First-principles data

Formula & Case & Functional & Remark & Result \\
\hline
α-cristobalite SiO$_2$(101) with single silanols (one OH per surface Si) at 4.9 per nm² & reaction O-H* + Si2H6 → O-SiH3* + SiH4 (first ligand exchange), 1.63 nm² surface cell & transition-state theory on RPBE//r2SCAN+rVV10 & r2SCAN+rVV10 missed its lab check on barriers; a lower path may exist & log10 of the reaction rate per free site in s⁻¹ from the gas at 1 Torr and 100 °C -24.7; log10 of the reaction rate per free site in s⁻¹ from the gas at 1 Torr and 200 °C -19.2; log10 of the reaction rate per free site in s⁻¹ from the gas at 1 Torr and 300 °C -15.5; log10 of the reaction rate per free site in s⁻¹ from the gas at 1 Torr and 400 °C -13.0 \\
H/Ge(001)-(2×1) & reaction GeH4(g) + H* → GeH3* + H2(g) (exchange with a surface group; the molecule's Ge atom gives one of its own H atoms to the leaving group, and takes the surface's) at a surface Ge atom, 2.56 nm² surface cell & transition-state theory on ωB97M-V//r2SCAN+rVV10 & not checked against measurements; a lower path may exist & log10 of the reaction rate per free site in s⁻¹ from the gas at 1 Torr and 300 °C -12.6; log10 of the reaction rate per free site in s⁻¹ from the gas at 1 Torr and 400 °C -10.0; log10 of the reaction rate per free site in s⁻¹ from the gas at 1 Torr and 500 °C -8.0; base-10 logarithm of the rate constant (s⁻¹) at 300 °C, with the adsorbed state as the initial state -5.5; base-10 logarithm of the rate constant (s⁻¹) at 400 °C, with the adsorbed state as the initial state -2.7; base-10 logarithm of the rate constant (s⁻¹) at 500 °C, with the adsorbed state as the initial state -0.5 \\
(2×1)-reconstructed Si(100) surface with each dimer atom capped by a single F & etch step F2(g) → F (on a further Si and a further Si) + F (on the site's neighbour Si), with the surface's Si-Si parted (the first reaction of F2 near the C-Si back bond of (*Si)2(*SiF)CF; C in place of the reacting Si atom), 1.18 nm² surface cell & transition-state theory on rev-vdW-DF2//r2SCAN+rVV10 & r2SCAN+rVV10 missed its lab check on barriers; another bond may react more easily & log10 of the reaction rate per free site in s⁻¹ from the gas phase at 1 Torr and 25 °C 3.7; log10 of the reaction rate per free site in s⁻¹ from the gas phase at 1 Torr and 250 °C 3.5; log10 of the reaction rate per free site in s⁻¹ from the gas phase at 1 Torr and 600 °C 3.5 \\
otherwise clean AlN(10-10) & reaction In(CH3)3(g) + NH2* → NH(In(CH3)2)* + CH4(g) (exchange with a surface group; the two bonds swap partners) at a surface Al atom, a neighbouring N bears H, 1.23 nm² cell & transition-state theory on rev-vdW-DF2//r2SCAN+rVV10 & not checked against measurements; the reference surface relaxed to a lower form; the surface rearranged as it relaxed & log10 of the reaction rate per free site in s⁻¹ from the gas at 1 Torr and 1100 °C 1.0; log10 of the reaction rate per free site in s⁻¹ from the gas at 1 Torr and 1350 °C 0.8; log10 of the reaction rate per free site in s⁻¹ from the gas at 1 Torr and 1600 °C 0.8; base-10 logarithm of the rate constant (s⁻¹) at 1100 °C, with the adsorbed state as the initial state 7.4; base-10 logarithm of the rate constant (s⁻¹) at 1350 °C, with the adsorbed state as the initial state 8.3; base-10 logarithm of the rate constant (s⁻¹) at 1600 °C, with the adsorbed state as the initial state 9.0 \\
H/Si(001)-(2×1) & reaction GeH4(g) + H* → GeH3* + H2(g) (exchange with a surface group; the molecule's Ge atom gives one of its own H atoms to the leaving group, and takes the surface's) at a surface Ge atom next to Si, 2.36 nm² surface cell & transition-state theory on r2SCAN+rVV10 & not checked against measurements & log10 of the reaction rate per free site in s⁻¹ from the gas at 1 Torr and 400 °C -9.4; log10 of the reaction rate per free site in s⁻¹ from the gas at 1 Torr and 600 °C -6.0; log10 of the reaction rate per free site in s⁻¹ from the gas at 1 Torr and 800 °C -3.8; log10 of the reaction rate per free site in s⁻¹ from the gas at 1 Torr and 1000 °C -2.3 \\
clean Si(001)-2×1, with one Sb atom in the nearest like top site that isn't bonded to the site & reaction PH3(g) → PH2* + H* (dissociative adsorption) at the two atoms of one dimer (bare Si and bare Si), 2.36 nm² cell & transition-state theory on rev-vdW-DF2//r2SCAN+rVV10 & r2SCAN+rVV10 missed its lab check on barriers & log10 of the reaction rate per free site in s⁻¹ from the gas at 1 Torr and 600 °C 4.5; log10 of the reaction rate per free site in s⁻¹ from the gas at 1 Torr and 800 °C 4.1; log10 of the reaction rate per free site in s⁻¹ from the gas at 1 Torr and 1000 °C 3.9 \\
β-Si$_3$N$_4$(0001) with 6.0 × 10^14 cm⁻² NH$_2$ and 6.0 × 10^14 cm⁻² NH & etch step (*N)Si(OH)3 + H2O(g) → *NH + Si(OH)4(g) (H2O breaking the last Si-N back bond; once the site has reacted with 2 H2O), 1.50 nm² surface cell & transition-state theory on HSE06-D3(BJ)//r2SCAN+rVV10 & r2SCAN+rVV10 missed its lab check on barriers & log10 of the reaction rate per free site (s⁻¹) from the gas at 1 Torr and 25 °C -20.0; log10 of the reaction rate per free site (s⁻¹) from the gas at 1 Torr and 250 °C -10.7; log10 of the reaction rate per free site (s⁻¹) from the gas at 1 Torr and 600 °C -5.5; base-10 logarithm of the forward rate constant in s⁻¹ at 25 °C, with the adsorbed state as the initial state -17.4; base-10 logarithm of the forward rate constant in s⁻¹ at 250 °C, with the adsorbed state as the initial state -4.7; base-10 logarithm of the forward rate constant in s⁻¹ at 600 °C, with the adsorbed state as the initial state 2.1 \\
Ir(111), with a quarter layer of O in fcc hollows (2×2) & etch step HF(g) → F (on 1 Ir) + H (on 1 O) (HF splitting its H-F bond, starting over Ir and O), 1.02 nm² cell & transition-state theory on r2SCAN+rVV10 & not checked against measurements & log10 of the reaction rate per free site (s⁻¹) from the gas at 1 Torr and 250 °C 4.4; log10 of the reaction rate per free site (s⁻¹) from the gas at 1 Torr and 600 °C 3.7; base-10 logarithm of the forward rate constant in s⁻¹ at 25 °C, with the adsorbed state as the initial state 9.3; base-10 logarithm of the forward rate constant in s⁻¹ at 250 °C, with the adsorbed state as the initial state 10.3; base-10 logarithm of the forward rate constant in s⁻¹ at 600 °C, with the adsorbed state as the initial state 10.8 \\
clean GaAs(001)-(2×4)β2 & reaction In(CH3)3(g) → In(CH3)2* + CH3* (dissociative adsorption) at the two atoms of one dimer (bare As and bare As), at a top dimer, A$_{cell}$ = 2.55 nm² & transition-state theory on RPBE//r2SCAN+rVV10 & r2SCAN+rVV10 missed its lab check on barriers & log10 of the reaction rate per free site in s⁻¹ from the gas at 1 Torr and 400 °C -10.6; log10 of the reaction rate per free site in s⁻¹ from the gas at 1 Torr and 550 °C -8.5; log10 of the reaction rate per free site in s⁻¹ from the gas at 1 Torr and 700 °C -7.0 \\
mixed-dimer (2×4) reconstruction of otherwise bare InP(001) & reaction AsH3(g) + Cl* → AsH2* + HCl(g) (exchange with a surface group; the molecule's H atom bonds to the surface group's Cl atom, and the rest of the molecule stays on the surface) at a surface In atom, neighbouring P capped by H, 2.77 nm² simulation cell & transition-state theory on HSE06-D3(BJ)//r2SCAN+rVV10 & not checked against measurements; the barrier may be largely the molecule's release from another site; the products lie above the transition state & log10 of the reaction rate per free site in s⁻¹ from the gas at 1 Torr and 400 °C 0.6; log10 of the reaction rate per free site in s⁻¹ from the gas at 1 Torr and 550 °C 0.9; log10 of the reaction rate per free site in s⁻¹ from the gas at 1 Torr and 700 °C 1.2; base-10 logarithm of the rate constant (s⁻¹) at 400 °C, with the adsorbed state as the initial state 5.8; base-10 logarithm of the rate constant (s⁻¹) at 550 °C, with the adsorbed state as the initial state 6.8; base-10 logarithm of the rate constant (s⁻¹) at 700 °C, with the adsorbed state as the initial state 7.5 \\